DFT results

Q: What does HSE give for a Ca–Al defect pair (Ca_Ga–Al_Ga) in beta-Ga2O3 (C2/m) (charge +1, spin 1, on the Ga site with 6 O at a mean 2.00 Å and the Ga site with 6 O at a mean 2.00 Å, about C1 symmetry, nucleus: Ga with 6 O at 1.93 to 2.07 Å, 2.07 Å from the atom with the most spin) (remark: the isotropic part lacks core polarization)?
A: The ⁶⁹Ga principal hyperfine coupling constant (smallest in magnitude) is -21.4 MHz, the intermediate-magnitude principal value of the ⁶⁹Ga hyperfine tensor is -21.8 MHz and the ⁶⁹Ga A-tensor eigenvalue of largest magnitude is -22.5 MHz.

Q: What does HSE give for a vacancy–S defect pair (V_N–S_N) in wurtzite GaN (P6_3mc) (charge +1, spin 1/2, about C1 symmetry, nucleus: Ga with 2 N at 1.95 Å, 1 S at 2.34 Å and 1 Ga at 2.62 Å, 3.16 Å from the atom with the most spin) (remark: the isotropic part lacks core polarization)?
A: The ⁶⁹Ga principal hyperfine coupling constant (smallest in magnitude) is 885 MHz, the intermediate-magnitude principal value of the ⁶⁹Ga hyperfine tensor is 892 MHz and the ⁶⁹Ga A-tensor eigenvalue of largest magnitude is 1010 MHz.

Q: What does HSE give for a Co-on-Ga substitution (Co_Ga) in cubic GaAs (charge -1, spin 3/2, about Td symmetry, nucleus: Ga with 4 As at 2.45 to 2.46 Å, 6.94 Å from the atom with the most spin, mean of 12 alike) (remark: the isotropic part lacks core polarization)?
A: The ⁶⁹Ga principal hyperfine coupling constant (smallest in magnitude) is -0.46 MHz, the intermediate-magnitude principal value of the ⁶⁹Ga hyperfine tensor is -0.60 MHz and the ⁶⁹Ga A-tensor eigenvalue of largest magnitude is -0.63 MHz.

Q: What does HSE give for Si on P's site in zinc-blende GaP (F-43m) (charge 0, spin 1/2, about Cs symmetry, nucleus: Ga with 3 P at 2.35 to 2.39 Å and 1 Si at 2.37 Å, 2.37 Å from the atom with the most spin, mean of 2 alike) (remark: probably depends on the cell's size; sensitive to the k-mesh; the isotropic part lacks core polarization)?
A: The ⁶⁹Ga principal hyperfine coupling constant (smallest in magnitude) is -6.25 MHz, the intermediate-magnitude principal value of the ⁶⁹Ga hyperfine tensor is -26.0 MHz and the ⁶⁹Ga A-tensor eigenvalue of largest magnitude is -27.8 MHz.